tetragonal In2SbSe [#123], (110) face, 14.8 Å thick film
functional: r2SCAN
remark: doubtful
work function: 4.40 eV

PdAl, (110) film, about 10 Å thick
functional: rMS-RPBEl
work function: 4.50 eV

monoclinic Ni8Co4Fe [#12], (100) face, 3.9 Å thick film
functional: r2SCAN
work function: 4.31 eV

Rb [I4/mmm], (001) surface, 10.7 Å film
functional: WC
work function: 0.73 eV
experiment: Rb (A2 (bcc), Im-3m): work function = 2.13 eV (thermionic emission)